With PBEsol, we obtain for Sr2RuGa (R3m) (-1.5% biaxial strain in the (0001) plane) (remark: without LO-TO splitting) a highest-frequency Γ mode without LO–TO splitting of 270 cm-1.